Relaxed structures from a DFT study of these cases:
- C on O's site with added H near the interface of amorphous HfO2 on amorphous InGaZn4O7
- C on O's site near the interface of amorphous HfO2 on amorphous InGaZn4O7

They can include metastable forms and reference structures, such as a clean host or a free molecule. Learned potentials proposed many of the starting structures, and made any amorphous part.

A periodic cell (CGa11Hf40In11O156Zn44, charge +3, net moment 1 μB), relaxed in r2SCAN:
263
Lattice="11 0 0 0 11 0 0 0 26.5684" pbc="T T T"
O 4.387 8.617 0.147
O 10.952 7.114 0.547
O 2.953 6.469 0.659
In 1.488 2.501 0.845
O 6.788 8.969 0.902
O 9.72 9.496 0.859
Zn 0.166 10.775 1.049
Zn 7.344 7.108 1.104
O 6.184 5.547 1.306
Zn 5.928 1.782 1.4
Zn 2.847 8.362 1.429
O 1.297 4.459 1.479
O 1.86 9.96 1.517
O 5.18 10.974 1.533
In 7.999 10.513 1.576
Zn 4.434 6.011 1.945
O 10.881 1.552 2.032
Zn 3.337 0.05 2.148
Zn 10.176 7.938 2.154
O 7.816 1.423 2.349
O 2.648 1.854 2.471
Zn 5.551 9.141 2.486
O 5.446 3.214 2.585
O 8.944 4.109 2.628
Zn 6.971 4.341 2.63
Ga 9.327 2.344 2.766
O 8.444 7.248 2.78
O 4.252 7.803 2.855
Zn 1.504 5.159 3.213
O 3.477 5.415 3.606
O 0.146 6.496 3.644
O 7.061 9.937 3.58
Zn 1.015 1.827 3.702
In 3.765 3.203 3.712
O 10.264 9.171 3.891
O 4.018 10.601 4.013
In 9.102 5.681 4.064
Zn 5.825 0.249 4.346
Zn 8.23 8.652 4.407
O 9.989 1.878 4.524
O 1.756 3.499 4.462
Ga 3.632 7.077 4.537
O 7.148 4.861 4.561
O 2.206 8.367 4.567
Ga 0.421 7.963 4.729
Zn 10.145 10.937 4.692
O 5.064 2.07 5.038
O 1.284 0.294 5.101
Ga 2.76 10.044 5.148
Zn 6.419 3.354 5.409
O 8.271 7.176 5.674
O 5.027 7.381 5.713
O 10.079 4.95 5.837
Zn 1.073 4.688 5.892
Zn 6.536 6.174 5.906
Zn 9.596 3.066 6.089
O 8.942 10.379 6.114
O 2.379 6.101 6.245
O 6.043 10.839 6.387
O 0.106 7.939 6.543
Ga 1.2 1.378 6.614
Zn 4.695 1.288 6.743
O 7.804 2.413 6.728
Zn 5.407 8.988 6.701
Ga 7.732 0.494 6.906
O 5.502 4.597 6.854
O 3.329 9.512 6.866
O 0.495 3.018 6.981
Zn 3.823 5.381 7.29
In 9.523 6.551 7.271
O 2.867 1.161 7.403
Zn 10.263 9.567 7.356
Zn 1.997 7.687 7.489
O 0.074 0.372 7.707
O 7.868 5.424 8.152
O 6.443 8.324 8.348
In 6.68 3.625 8.353
Ga 2.682 10.476 8.418
O 5.269 2.03 8.481
O 7.742 0.253 8.734
Zn 0.778 3.934 8.709
O 10.847 5.629 8.68
O 3.58 6.978 8.719
O 9.499 8.398 8.784
O 1.455 9.13 8.784
O 2.749 4.197 8.855
Zn 3.357 2.357 9.161
Ga 0.256 1.026 9.4
Zn 4.73 8.392 9.388
Zn 5.785 0.512 9.531
O 4.222 10.259 9.546
In 6.9 6.441 9.626
In 7.776 9.328 9.718
O 2.048 0.774 9.828
O 10.786 2.723 9.963
O 5.519 4.851 10.024
In 3.568 5.586 10.242
In 0.031 9.069 10.338
O 7.37 2.995 10.372
Ga 10.402 6.004 10.378
O 10.16 0.029 10.503
Zn 8.22 1.241 10.454
O 5.939 7.795 10.862
O 4.042 2.127 11.028
O 8.655 5.959 11.007
O 0.584 7.206 11.066
O 6.857 10.879 11.07
Zn 5.576 3.292 11.342
O 1.782 4.424 11.484
O 8.936 8.798 11.452
In 3.357 10.87 11.465
Zn 8.28 4.148 11.574
C 0.685 4.851 11.742
Zn 10.643 2.075 11.772
O 1.618 9.731 11.917
O 3.651 6.563 12.163
Zn 2.086 7.878 12.215
Zn 9.22 10.502 12.31
O 8.924 1.482 12.388
Zn 2.769 2.374 12.431
O 4.679 9.609 12.542
Zn 8.37 7.372 12.622
Ga 5.13 7.805 12.618
Zn 6.325 10.733 12.945
O 0.999 1.738 12.981
O 5.188 4 13.144
O 3.721 0.846 13.437
O 6.606 6.974 13.412
O 8.266 4.053 13.464
Zn 0.299 5.651 13.562
Zn 1.044 10.771 13.738
O 6.502 1.605 13.834
Zn 3.671 5.11 13.766
O 1.407 7.189 13.848
Zn 6.579 5.044 13.935
O 10.195 9.942 13.86
Ga 8.24 2.258 14.006
O 9.605 6.625 13.991
O 2.869 3.265 14.172
O 7.219 9.563 14.223
Zn 10.758 8.192 14.524
Zn 4.047 10.178 14.605
Hf 4.773 2.204 14.697
O 4.518 8.103 14.652
O 10.819 4.21 14.773
O 2.164 9.642 14.933
Hf 1.095 2.666 14.988
O 9.371 1.484 15.234
Hf 8.751 10.272 15.406
Hf 9.208 5.229 15.544
O 3.038 5.704 15.463
O 1.061 0.829 15.58
O 7.232 5.841 15.626
Hf 2.571 7.671 15.564
Hf 6.497 7.815 15.563
O 4.712 0.66 16.007
O 4.988 3.733 16.019
O 8.465 8.303 16.128
O 8.109 3.642 16.15
O 0.659 7.695 16.25
O 7.496 0.432 16.48
O 10.362 9.869 16.525
O 1.821 3.281 16.747
O 5.345 6.595 16.996
O 5.838 9.115 16.969
Hf 1.367 10.332 16.957
Hf 3.319 4.627 17.192
O 2.909 8.845 17.246
Hf 8.686 1.99 17.291
O 9.758 6.006 17.263
Hf 6.533 4.667 17.404
Hf 10.157 8.019 17.577
Hf 5.827 0.087 17.667
O 1.986 0.781 18.109
O 10.167 3.478 18.056
O 10.195 0.967 18.233
Hf 4.48 7.929 18.237
O 7.22 2.907 18.347
O 2.949 6.29 18.283
Hf 0.866 2.338 18.531
O 4.843 4.269 18.503
O 7.589 5.749 18.727
O 0.324 9.464 18.678
O 7.556 0.4 18.917
O 8.721 8.705 18.905
O 4.788 9.884 18.988
O 2.283 3.859 19.146
O 5.083 1.495 19.2
Hf 9.446 5.06 19.243
O 0.318 6.967 19.337
Hf 9.379 10.613 19.602
O 5.639 7.436 19.85
Hf 4.153 3.236 20.118
Hf 1.804 5.707 20.107
Hf 7.646 7.758 20.34
Hf 7.182 1.998 20.351
O 8.604 3.637 20.426
Hf 1.074 8.79 20.416
O 0.613 2.017 20.512
O 2.767 7.582 20.619
O 2.391 10.341 20.553
Hf 4.344 10.984 20.563
O 10.92 4.699 20.709
O 8.982 1.146 20.836
O 8.957 6.426 20.905
O 5.864 3.431 21.105
O 10.874 10.367 21.079
O 3.32 1.687 21.189
O 3.517 4.971 21.186
O 8.346 9.544 21.275
O 6.162 0.519 21.416
Hf 10.007 2.745 21.605
Hf 4.676 7.412 21.698
Hf 1.573 0.729 21.858
O 4.684 9.473 21.913
O 10.935 7.998 22.073
O 6.695 8.024 22.185
O 1.381 5.951 22.303
Hf 10.181 5.927 22.487
O 5.726 5.901 22.628
O 7.816 2.532 22.662
Hf 6.554 10.073 22.765
O 10.82 1.171 22.949
O 1.69 3.242 22.942
Hf 9.875 9.88 22.875
Hf 6.52 4.088 22.976
O 1.633 9.722 22.995
Hf 2.914 4.668 23.149
O 10.274 3.971 23.208
O 8.252 5.51 23.416
O 3.549 7.294 23.37
Hf 1.519 7.711 23.481
O 4.601 3.492 23.625
O 8.268 10.901 23.57
O 2.364 0.994 23.782
O 8.822 8.28 23.787
Hf 7.093 7.088 24.111
O 5.713 0.586 24.223
Hf 0.521 2.476 24.508
O 10.931 6.72 24.469
O 6.028 8.891 24.523
Hf 7.742 1.527 24.666
O 10.781 9.676 24.739
Hf 4.053 1.893 24.856
Zn 9.126 4.163 24.916
O 2.429 5.693 24.852
O 7.178 3.6 24.965
Hf 1.843 10.435 25.003
O 9.531 2.103 25.109
O 5.584 6.113 25.249
O 2.137 8.419 25.296
Hf 3.901 7.166 25.475
O 2.389 2.93 25.574
Hf 9.84 8.099 25.647
O 10.969 4.111 25.743
O 3.655 0.04 25.783
O 8.186 6.987 25.908
O 0.815 0.885 26.05
Hf 5.546 10.187 26.079
O 7.26 0.423 26.335
Zn 5.898 4.407 26.259
O 5.111 2.608 26.372
Hf 1.087 5.633 26.417

A periodic cell (CGa11Hf40In11O156Zn44, charge +3, net moment 1 μB), relaxed in r2SCAN:
263
Lattice="11 0 0 0 11 0 0 0 26.5684" pbc="T T T"
O 4.381 8.617 0.143
O 10.943 7.113 0.544
O 2.941 6.474 0.66
In 1.508 2.493 0.839
O 6.793 8.966 0.891
O 9.721 9.5 0.853
Zn 0.174 10.773 1.048
Zn 7.342 7.101 1.096
O 6.187 5.537 1.312
Zn 5.938 1.762 1.368
Zn 2.837 8.366 1.419
O 1.294 4.452 1.466
O 5.171 10.959 1.542
O 1.847 9.953 1.577
In 8 10.512 1.566
Zn 4.437 6.024 1.924
O 10.902 1.549 2.035
Zn 10.169 7.946 2.137
Zn 3.337 0.042 2.168
O 7.835 1.412 2.357
O 2.663 1.856 2.469
Zn 5.558 9.135 2.471
O 5.483 3.166 2.597
O 8.96 4.104 2.602
Zn 6.986 4.316 2.612
Ga 9.345 2.339 2.752
O 8.447 7.24 2.786
O 4.253 7.808 2.844
Zn 1.528 5.154 3.192
O 3.501 5.406 3.588
O 0.169 6.499 3.633
O 7.061 9.928 3.577
Zn 1.032 1.829 3.705
In 3.795 3.191 3.707
O 10.255 9.181 3.879
In 9.136 5.662 4.037
O 4.014 10.65 4.052
Zn 5.838 0.254 4.343
O 1.781 3.503 4.447
Zn 8.241 8.647 4.392
O 9.995 1.894 4.518
O 7.175 4.85 4.541
Ga 3.626 7.069 4.517
O 2.223 8.379 4.549
Ga 0.439 7.987 4.69
Zn 10.142 10.953 4.677
O 1.278 0.292 5.109
O 5.088 2.103 5.083
Ga 2.758 10.049 5.164
Zn 6.465 3.364 5.452
O 8.279 7.174 5.69
O 5.029 7.396 5.674
O 10.101 4.964 5.829
Zn 6.532 6.213 5.786
Zn 1.106 4.682 5.872
Zn 9.612 3.066 6.092
O 8.951 10.402 6.11
O 2.437 6.09 6.223
O 6.038 10.805 6.379
O 0.157 7.984 6.511
Ga 1.21 1.365 6.632
Zn 4.682 1.238 6.742
Zn 5.412 8.961 6.716
O 7.821 2.397 6.763
Ga 7.717 0.472 6.926
O 5.66 4.693 6.925
O 3.294 9.476 6.89
O 0.496 3.008 6.954
In 9.615 6.624 7.223
Zn 3.891 5.368 7.296
Zn 10.268 9.599 7.339
O 2.868 1.117 7.425
Zn 2.098 7.691 7.441
O 0.142 0.333 7.749
O 6.458 8.229 8.331
In 6.655 3.54 8.41
O 8.097 5.244 8.437
O 5.267 1.962 8.482
Ga 2.645 10.442 8.462
Zn 0.896 3.982 8.646
O 7.697 0.188 8.744
O 2.82 4.16 8.706
O 10.82 5.615 8.707
O 3.686 6.962 8.697
O 9.508 8.397 8.729
O 1.491 9.006 8.835
Zn 3.373 2.336 9.16
Zn 4.729 8.422 9.421
Ga 0.241 1.019 9.451
Zn 5.791 0.465 9.588
In 6.709 6.411 9.601
O 4.202 10.261 9.574
Ga 9.47 5.061 9.773
In 7.792 9.254 9.765
O 2.026 0.736 9.857
O 10.851 2.775 9.903
O 5.417 4.814 10.004
In 3.448 5.58 10.231
In 0.009 8.938 10.297
O 7.293 2.93 10.421
O 10.102 10.968 10.419
Zn 8.229 1.203 10.465
O 1.336 6.392 10.939
O 6.035 7.938 10.872
O 4.012 2.099 11.031
O 8.337 5.961 11.028
O 6.931 10.813 11.109
Zn 5.521 3.289 11.369
O 9.13 8.725 11.448
O 2.062 4.431 11.549
In 3.278 10.91 11.503
Zn 8.261 4.063 11.693
C 1.172 5.366 11.691
Zn 10.622 2.415 11.792
O 1.556 9.579 11.77
O 3.799 6.642 12.213
Zn 9.365 10.54 12.25
Zn 2.292 7.925 12.283
O 8.978 1.545 12.365
Zn 2.688 2.51 12.39
O 4.644 9.668 12.55
Zn 8.369 7.31 12.563
Ga 5.196 7.887 12.626
O 0.936 1.801 12.979
Zn 6.321 10.745 12.962
O 5.183 4.014 13.156
Zn 0.186 5.644 13.361
O 6.617 7.016 13.445
O 3.618 0.892 13.452
O 8.213 4.049 13.567
Zn 3.673 5.175 13.741
O 6.469 1.605 13.796
O 1.371 7.235 13.793
O 10.179 9.99 13.872
Zn 0.956 10.926 13.856
Ga 8.216 2.229 13.996
Zn 6.54 5.079 13.976
O 9.592 6.636 13.963
O 2.884 3.314 14.192
O 7.189 9.578 14.253
Zn 10.746 8.21 14.477
Zn 4.021 10.235 14.63
Hf 4.742 2.242 14.679
O 10.822 4.258 14.71
O 4.506 8.192 14.69
O 2.107 9.718 14.907
Hf 1.119 2.761 14.997
O 9.323 1.484 15.243
Hf 8.726 10.292 15.415
Hf 9.216 5.246 15.536
O 3.055 5.769 15.458
Hf 2.53 7.72 15.508
O 1.023 0.931 15.639
O 7.239 5.872 15.645
Hf 6.492 7.844 15.571
O 4.696 0.695 16.004
O 5.005 3.76 16.014
O 8.462 8.321 16.137
O 8.132 3.689 16.216
O 0.631 7.71 16.22
O 7.472 0.453 16.495
O 10.35 9.902 16.525
O 1.82 3.366 16.766
O 5.334 6.601 17.006
O 5.844 9.135 16.995
Hf 1.349 10.371 16.971
Hf 3.337 4.694 17.188
O 2.884 8.87 17.209
Hf 8.674 2.009 17.306
O 9.753 6.02 17.266
Hf 6.543 4.699 17.417
Hf 10.149 8.037 17.562
Hf 5.804 0.113 17.669
O 1.991 0.81 18.122
O 10.169 3.496 18.081
O 10.186 0.984 18.243
Hf 4.46 7.958 18.218
O 2.949 6.322 18.319
O 7.213 2.927 18.371
Hf 0.868 2.37 18.533
O 4.843 4.29 18.506
O 0.329 9.472 18.668
O 7.585 5.798 18.756
O 7.538 0.414 18.927
O 8.722 8.716 18.911
O 4.741 9.911 18.978
O 5.073 1.515 19.207
O 2.28 3.879 19.17
Hf 9.448 5.086 19.251
O 0.302 6.97 19.342
Hf 9.359 10.63 19.601
O 5.607 7.459 19.842
Hf 4.144 3.253 20.113
Hf 1.792 5.721 20.123
Hf 7.628 7.75 20.318
Hf 7.17 2.014 20.36
O 8.594 3.66 20.441
Hf 1.056 8.803 20.419
O 0.602 2.032 20.509
O 2.374 10.356 20.559
Hf 4.329 10.998 20.567
O 10.909 4.711 20.722
O 2.73 7.595 20.665
O 8.97 1.161 20.841
O 8.947 6.442 20.92
O 5.852 3.446 21.112
O 10.854 10.375 21.075
O 3.309 1.703 21.188
O 3.514 4.99 21.203
O 8.321 9.554 21.277
O 6.148 0.529 21.42
Hf 10.001 2.76 21.601
Hf 4.662 7.409 21.696
Hf 1.56 0.75 21.854
O 4.677 9.475 21.906
O 10.925 8.002 22.074
O 6.685 8.018 22.174
O 1.367 5.943 22.319
Hf 10.165 5.935 22.497
O 5.716 5.908 22.644
O 7.796 2.532 22.672
Hf 6.553 10.065 22.743
O 1.666 3.227 22.928
Hf 9.863 9.883 22.869
O 10.807 1.172 22.953
Hf 6.504 4.091 22.981
O 1.615 9.727 22.989
O 10.258 3.972 23.215
Hf 2.89 4.653 23.151
O 8.238 5.505 23.427
O 3.547 7.312 23.379
Hf 1.518 7.716 23.47
O 4.585 3.492 23.627
O 8.255 10.893 23.581
O 2.37 0.991 23.773
O 8.818 8.269 23.778
Hf 7.081 7.09 24.105
O 5.699 0.593 24.231
Hf 0.496 2.481 24.509
O 10.93 6.725 24.471
O 6.028 8.899 24.517
Hf 7.729 1.529 24.657
O 10.765 9.684 24.737
Hf 4.044 1.888 24.85
Zn 9.104 4.168 24.921
O 2.425 5.692 24.852
O 7.158 3.595 24.973
Hf 1.829 10.438 24.985
O 9.514 2.102 25.12
O 5.577 6.12 25.261
O 2.123 8.425 25.294
Hf 3.89 7.167 25.471
O 2.368 2.938 25.555
Hf 9.836 8.099 25.636
O 10.947 4.119 25.741
O 3.638 0.037 25.789
O 8.182 6.987 25.904
O 0.812 0.883 26.05
Hf 5.533 10.188 26.069
Zn 5.877 4.405 26.258
O 7.227 0.45 26.352
O 5.071 2.619 26.383
Hf 1.075 5.631 26.408

A periodic cell (CGa11Hf40In11O156Zn44, charge +3, net moment 1 μB), relaxed in r2SCAN:
263
Lattice="11 0 0 0 11 0 0 0 26.5684" pbc="T T T"
O 4.435 8.606 0.074
O 2.972 6.487 0.619
O 10.976 7.135 0.552
In 1.539 2.527 0.835
O 6.817 9.01 0.888
O 9.743 9.524 0.868
Zn 0.18 10.817 1.036
Zn 7.341 7.139 1.093
O 6.182 5.571 1.298
Zn 2.856 8.406 1.292
Zn 5.894 1.819 1.428
O 1.341 4.496 1.439
O 5.172 0.005 1.509
O 1.868 9.98 1.509
In 8.027 10.571 1.548
Zn 4.425 6.029 1.919
O 10.891 1.601 2.009
Zn 3.336 0.067 2.171
Zn 10.207 7.984 2.163
O 7.814 1.498 2.275
O 2.637 1.869 2.499
Zn 5.593 9.24 2.455
O 5.394 3.258 2.609
O 8.925 4.164 2.605
Zn 6.946 4.353 2.631
Ga 9.329 2.4 2.725
O 8.449 7.308 2.764
O 4.3 7.89 2.765
Zn 1.495 5.258 3.154
O 3.45 5.543 3.633
O 7.072 10.03 3.576
Zn 0.985 1.867 3.727
In 3.725 3.256 3.745
O 0.144 6.577 3.658
O 10.263 9.243 3.907
In 9.062 5.733 4.038
O 3.997 10.614 4.033
Zn 5.79 0.287 4.404
O 1.707 3.591 4.379
Ga 3.689 7.265 4.401
Zn 8.235 8.716 4.361
O 9.963 1.943 4.492
O 7.102 4.899 4.545
Zn 10.124 0.004 4.724
O 2.216 8.425 4.662
Ga 0.415 8.037 4.772
O 4.986 2.129 5.103
O 1.258 0.377 5.218
Ga 2.743 10.135 5.227
Zn 6.35 3.423 5.466
O 8.185 7.265 5.648
Zn 0.964 4.72 5.779
O 9.985 5.022 5.815
O 4.888 7.373 5.812
Zn 6.524 6.229 5.884
Zn 9.526 3.124 6.07
O 8.992 10.518 6.203
O 6.048 10.893 6.393
O 2.136 5.982 6.59
O 10.997 8.047 6.555
O 7.759 2.486 6.745
Zn 4.62 1.281 6.803
Ga 1.136 1.431 6.768
Zn 5.355 9.056 6.788
O 0.417 3.093 6.944
O 5.519 4.732 6.891
O 3.423 9.763 6.918
Ga 7.711 0.569 6.965
Zn 3.949 5.807 7.144
In 9.434 6.664 7.25
Zn 10.271 9.709 7.481
O 2.803 1.264 7.557
Zn 1.598 7.435 7.809
O 0.054 0.521 7.959
O 7.916 5.461 8.199
In 6.666 3.679 8.403
Zn 0.955 4.251 8.421
O 6.395 8.357 8.383
O 5.254 2.081 8.503
Ga 2.621 10.493 8.505
O 10.956 5.915 8.602
O 7.678 0.307 8.782
O 3.535 7.027 8.789
O 9.439 8.478 8.818
O 1.36 9.134 8.819
O 2.685 4.157 9.168
Zn 3.364 2.368 9.26
Zn 4.679 8.443 9.448
Zn 5.744 0.577 9.586
In 6.877 6.486 9.65
O 4.172 10.298 9.621
Ga 0.271 1.136 9.7
In 7.731 9.394 9.767
O 0.016 3.037 9.948
O 2.034 0.773 9.993
O 5.556 4.863 10.046
In 3.608 5.587 10.279
Ga 10.316 5.913 10.318
O 7.414 3.013 10.406
In 10.942 9.024 10.424
O 10.068 0.102 10.569
Zn 8.21 1.243 10.591
O 5.882 7.832 10.897
C 10.839 3.901 11.008
O 8.557 6.047 10.967
O 4.045 2.151 11.119
O 6.792 10.904 11.105
O 0.413 7.079 11.2
Zn 5.627 3.291 11.384
Zn 8.551 4.131 11.516
O 8.927 8.888 11.502
In 3.332 10.885 11.561
O 0.958 4.2 11.731
O 1.587 9.634 11.892
O 3.638 6.534 12.184
Zn 2.04 7.797 12.19
Zn 2.552 2.47 12.31
Zn 9.342 10.571 12.401
O 8.798 1.436 12.578
Zn 8.386 7.366 12.559
O 4.668 9.64 12.641
Zn 10.327 2.574 12.685
Ga 5.114 7.82 12.659
O 0.918 1.595 12.998
Zn 6.368 10.709 12.987
O 5.133 3.991 13.173
Zn 0.396 5.534 13.188
O 8.184 4.001 13.422
O 6.635 6.986 13.39
O 3.551 0.86 13.487
Zn 1.065 10.709 13.724
Zn 3.615 5.112 13.776
Zn 6.548 5.062 13.824
O 9.67 6.475 13.817
O 1.435 7.021 13.833
O 6.38 1.573 13.865
O 10.24 9.823 13.927
O 2.783 3.288 14.103
Ga 8.059 2.252 14.235
O 7.213 9.523 14.267
O 10.758 3.953 14.376
Zn 10.761 8.015 14.45
O 4.53 7.996 14.63
Zn 4.044 10.193 14.618
Hf 4.657 2.206 14.661
O 2.192 9.583 14.883
Hf 1.113 2.555 15.005
O 9.403 1.393 15.255
Hf 9.198 5.076 15.3
Hf 8.791 10.211 15.42
O 3.038 5.662 15.519
Hf 2.606 7.63 15.509
Hf 6.549 7.765 15.526
O 1.057 0.731 15.625
O 7.266 5.76 15.557
O 4.671 0.636 16
O 8.069 3.46 15.988
O 4.944 3.683 16.043
O 8.51 8.201 16.071
O 0.677 7.814 16.213
O 7.479 0.406 16.428
O 1.844 3.217 16.734
O 10.272 9.858 16.703
O 5.869 9.085 16.933
Hf 1.336 10.188 16.942
O 9.796 5.865 16.977
O 5.418 6.558 16.981
Hf 3.337 4.587 17.215
O 2.963 8.769 17.195
Hf 8.716 1.9 17.311
Hf 6.574 4.653 17.352
Hf 10.148 7.859 17.537
Hf 5.823 0.064 17.602
O 10.213 3.401 17.981
O 1.975 0.635 18.12
Hf 4.534 7.903 18.193
O 10.238 0.919 18.291
O 7.293 2.94 18.312
O 2.988 6.258 18.333
Hf 0.907 2.234 18.505
O 4.91 4.295 18.503
O 7.714 5.765 18.631
O 0.442 9.207 18.709
O 7.614 0.431 18.849
O 8.756 8.643 18.885
O 4.81 9.866 18.966
O 2.321 3.813 19.12
Hf 9.563 5.022 19.133
O 0.139 6.571 19.099
O 5.138 1.495 19.165
Hf 9.375 10.556 19.596
O 5.657 7.383 19.829
Hf 4.208 3.247 20.098
Hf 1.789 5.655 20.074
Hf 7.235 2.015 20.316
Hf 7.681 7.679 20.299
O 8.666 3.611 20.385
Hf 4.419 0.002 20.541
O 0.642 2.01 20.495
Hf 1.178 8.897 20.507
O 2.454 10.4 20.615
O 10.941 4.632 20.741
O 2.721 7.537 20.65
O 8.994 1.115 20.833
O 8.963 6.355 20.9
O 5.915 3.438 21.09
O 10.887 10.397 21.056
O 3.392 1.711 21.17
O 3.499 4.913 21.195
O 8.362 9.51 21.249
O 6.223 0.516 21.39
Hf 10.024 2.731 21.587
Hf 4.705 7.389 21.679
Hf 1.624 0.822 21.878
O 4.752 9.455 21.858
O 10.97 7.948 22.024
O 6.735 7.98 22.155
O 1.389 5.885 22.315
Hf 10.192 5.884 22.455
O 5.734 5.886 22.612
O 7.85 2.544 22.652
Hf 6.635 10.028 22.697
O 1.667 3.105 22.875
Hf 9.944 9.885 22.877
O 10.848 1.135 22.978
Hf 6.528 4.081 22.972
O 1.563 9.688 22.967
Hf 2.87 4.561 23.129
O 10.284 3.941 23.219
O 8.271 5.494 23.43
O 3.586 7.356 23.357
Hf 1.542 7.659 23.461
O 8.312 10.898 23.532
O 4.602 3.47 23.604
O 2.482 0.92 23.756
O 8.868 8.281 23.773
Hf 7.136 7.092 24.098
O 5.734 0.61 24.216
Hf 0.479 2.474 24.529
O 10.957 6.721 24.482
O 6.097 8.912 24.48
Hf 7.757 1.513 24.628
O 2.448 5.692 24.796
O 10.785 9.712 24.77
Hf 4.088 1.871 24.854
Zn 9.114 4.171 24.916
O 7.171 3.577 24.959
Hf 1.861 10.424 24.981
O 9.53 2.102 25.144
O 5.625 6.11 25.226
O 2.144 8.41 25.282
Hf 3.937 7.148 25.424
O 2.38 2.946 25.508
Hf 9.864 8.116 25.649
O 10.96 4.133 25.742
O 3.672 0.031 25.794
O 8.204 7.014 25.908
O 0.855 0.899 26.035
Hf 5.579 10.196 26.039
O 7.288 0.413 26.294
Zn 5.911 4.409 26.256
O 5.084 2.633 26.397
Hf 1.095 5.661 26.371
